Simulation summary

phonons at Γ and the response to a field (r2SCAN) run on Sn2TeS [Pmn21], temperature: 900, bands: hse06, carriers: holes, doping: 19 finished: static dielectric constant used in AMSET = 25.8, effective polar optical phonon energy = 22 meV
phonons at Γ and the response to a field (r2SCAN+rVV10) run on Ca5 Sb2 Te2 [Cmce, No. 64] finished: static dielectric constant used in AMSET = 17.5, effective polar optical phonon energy = 22 meV
phonons at Γ and the response to a field (r2SCAN+rVV10) run on AgCuInGaTe4 [I-4], temperature: 900, bands: hse06, carriers: holes, doping: 19 finished: static dielectric constant used in AMSET = 13.0, effective polar optical phonon energy = 21 meV
phonons at Γ and the response to a field (r2SCAN) run on Ir1 Sb1 Th1 [F-43m, No. 216], temperature: 900, bands: hse06, carriers: holes, doping: 19 finished: static dielectric constant used in AMSET = 28.1, effective polar optical phonon energy = 13 meV